Computed values

niobium vanadium iron antimonide (Nb3VFe4Sb4) (P-43m) by HSEsol+SOC -> calculated energy band gap 1.2 eV
W-Rh-Al compound W4RhAl5 (P4/m), keeping the Ru4RhAl5 lattice by HSE -> calculated energy band gap 0.0 eV
calcium nickel nitride (P4_2/mmc) by HSE -> calculated energy band gap 0.0 eV
KNa2TlBr2Cl2 (P2/m) by HSE03 -> calculated energy band gap 4.3 eV
Mg2SeTe (P3m1), strained +4.5% in shear between [0001] and [1-100] by PBE0 -> calculated energy band gap 3.3 eV
AlB2N3 (P63mc), -1.5% biaxial strain in the (0001) plane by HSE -> calculated energy band gap 5.0 eV
SrAg2S2 (I41/amd), +1% uniaxial strain along [110] by HSE -> calculated energy band gap 3.0 eV
Na4Ag2Br3Cl3 (Amm2) by DSH -> calculated energy band gap 5.0 eV